Calculated properties

According to HSE06+BSE, MgO in P3m1, No. 156 has a median energy of optical excitations of 8.100 eV.
At the DFT-PBEsol level, Bi2CaHfO6 in P-6m2, No. 187 shows a median energy of optical excitations of 5.276 eV.
According to hybrid DFT (HSE06), 18R-SZn has a median energy of optical excitations of 7.653 eV.
According to DFT (r2SCAN), SrCu2GeSe4 in P3221 has a median energy of optical excitations of 4.199 eV.
At the mBEEF level, O3Sc2 in P63mc, No. 186 (P = 12 GPa) shows a median energy of optical excitations of 7.720 eV.
According to DFT (r2SCAN), Bi2O3 in P-421c has a median energy of optical excitations of 6.026 eV.
According to hybrid DFT (HSE06), β-SSn in Cmcm, No. 63 (uniaxial strain ∥ [010]: +1.6%, transverse dimensions constant) has a median energy of optical excitations of 3.334 eV.
At the DFT (r2SCAN) level, Pb4SSe2Te in Cmme, No. 67 shows a median energy of optical excitations of 2.741 eV and an E − E(I-4m2 ordering) of -5.100 meV/atom.
At the DFT-PBEsol level, Mg3Nb2O8 in C2/m, No. 12 (-2% [100] uniaxial strain) shows a median energy of optical excitations of 8.107 eV, a strain energy E_s of 2.204 meV/atom and an applied uniaxial stress (σ > 0 for tension) of -2.754 GPa.
According to mBJ, MgHg3Se2Te2 in Cmm2 (on the lattice of MgCd3Se2Te2) has a median energy of optical excitations of 3.865 eV.
According to MVS, chalcopyrite BCuSe2 in I-42d, No. 122 has a median energy of optical excitations of 5.823 eV.
At the DFT (r2SCAN) level, Cd2Hg2SSe3 in Pm, No. 6 (same cell size and shape as Mg2Hg2Se3S) shows a median energy of optical excitations of 4.051 eV.
According to mTASK, Al2AsGe2PSr4 in Pm, No. 6 has a median energy of optical excitations of 3.838 eV.
According to HSE06+BSE, AsHSr in R3m, No. 160 ((0001) in-plane biaxial strain of -0.75%) has a median energy of optical excitations of 3.912 eV.
At the rev-vdW-DF2 level, HfS2 in P-6m2 shows a median energy of optical excitations of 4.396 eV.
At the EV93 level, Al4As4InSb in I-4m2, No. 119 shows a median energy of optical excitations of 4.295 eV.
According to hybrid DFT (HSE06), BiVO4 in Cmcm has a median energy of optical excitations of 7.316 eV.
According to rev-vdW-DF2, GeH4 in P212121, No. 19 has a median energy of optical excitations of 8.123 eV.
At the AK13 level, HgTe6Zn5 in P1, No. 1 shows a median energy of optical excitations of 3.599 eV.
At the DFT (r2SCAN) level, cubic AlLaO3 in Pm-3m, No. 221 shows a median energy of optical excitations of 9.506 eV.
According to mBJ, monoclinic BiO3Sr ((010) in-plane biaxial strain of +3%) has a median energy of optical excitations of 4.121 eV.
At the HSE06+BSE level, GePdS in Pca21, No. 29 ((010) in-plane biaxial strain of +0.75%) shows a median energy of optical excitations of 2.387 eV.
At the HSE06+BSE level, HLuSe in P-6m2, No. 187 shows a median energy of optical excitations of 5.060 eV.
According to DFT-PBEsol, chalcopyrite As2MgSi ((100) in-plane biaxial strain of -1.5%) has a median energy of optical excitations of 3.906 eV, a strain energy E_s of 3.051 meV/atom and an average in-plane stress (σ_xx + σ_yy)/2 (tensile > 0) of -1.373 GPa.
According to r2SCAN+D4, Au2CdSe4Si in Pmn21, No. 31 has a median energy of optical excitations of 4.693 eV.
At the r2SCAN+D3(BJ) level, GaCl3 in P-1 (at 2 GPa) shows a median energy of optical excitations of 9.854 eV.
According to DFT-PBEsol, AsO6SbSr in P312, No. 149 has a median energy of optical excitations of 9.425 eV.
According to DFT-PBEsol, As2Ba3S8 in P-3m1, No. 164 ((0001) in-plane biaxial strain of +1.5%) has a median energy of optical excitations of 5.633 eV, a strain energy E_s of 2.640 meV/atom and an average in-plane stress (σ_xx + σ_yy)/2 (tensile > 0) of 1.126 GPa.
At the DFT-PBEsol level, F3La in P63/mmc, No. 194 (uniaxial strain ∥ [0001]: +2%, transverse dimensions constant) shows a median energy of optical excitations of 11.15 eV, a strain energy E_s of 3.321 meV/atom and an applied uniaxial stress (σ > 0 for tension) of 4.588 GPa.
At the r2SCANh level, Ga2MgN4Sn in Fmm2, No. 42 shows a median energy of optical excitations of 7.957 eV.
At the DFT (r2SCAN) level, GeO8Sn3 in Immm, No. 71 ((001) in-plane biaxial strain of -0.8%) shows a median energy of optical excitations of 10.07 eV, a strain energy E_s of 3.124 meV/atom and an average in-plane stress (σ_xx + σ_yy)/2 (tensile > 0) of -5.011 GPa.
At the HSE06+BSE level, HgTe in P3221, No. 154 (-2.4% [0001] uniaxial strain) shows a median energy of optical excitations of 3.040 eV.